At the r2SCAN+D3(BJ) level, C₆H₄S₄ (P2₁/c) (remark: without LO-TO splitting) shows a highest Γ-point phonon frequency of 3225 cm^-1.
At the r²SCAN level, Ni₃Cu₃Ga₂ (Pmmm) (+3% (010) biaxial strain) shows a maximum distance from Cu to its first-shell neighbors of 2.588 angstrom and an ε⊥ (normal to the (010) plane) of -3.741 %.
At the HSEsol level, Hf₂VS₄Te₂ (P3m1) shows a computed bandgap of 0.0 eV.
At the r²SCAN level, NaFe₂BiO₆ (R3) (alternating spin-up and spin-down (0001) planes) shows a highest spin moment of any atom of 3.876 μB and an energy relative to the ferromagnetically initialized state of 110.4 meV per Fe atom.
According to PET-MAD-S 1.6 (machine-learned potential), HgSiSbAs (I2₁2₁2₁) (remark: without LO-TO splitting) has a highest Γ-point phonon frequency of 358 cm^-1.
According to optPBE-vdW, hafnium diselenide (P6₃/mmc) has a Hill-averaged shear modulus GH of 15.65 GPa, a Young's modulus (Voigt–Reuss–Hill average) of 40.36 GPa, a relative total energy (Pnma phase taken as zero) of -79.93 meV atom⁻¹ and an isotropic Poisson ratio (VRH) of 0.290.
At the HSE06 level, In2Ga2Al2SbN5 (C2) shows a computed bandgap of 0.0 eV.
At the N12 level, ScAlSi₂ (P-3m1) shows a near-Fermi-level density of states (DOS, window half-width ≈ 0.2 eV) of 0.253 states/eV per atom.
At the HSE06 level, CaZnPH (R-3m) shows a computed minimum direct band gap of 3.023 eV and a hole effective mass mh* harmonically averaged over directions of 0.306 mₑ.
At the r²SCAN level, Ba₄Pd₂Au (R-3m) (fixed Ca₄Pd₂Au cell) shows a mean nearest-neighbour (NN) spacing of 3.024 angstrom and an average distance from the Ba site to the atoms in its nearest-neighbour shell of 3.101 angstrom.
At the r2SCAN+SOC level, GaPd₆Te (P4/mmm) shows a formation energy from the elements of -0.3 eV atom⁻¹.
At the r²SCAN level, CeIrAl₄Sn₂ (P4/mmm) shows a cell volume per atom of 21 Å3/atom.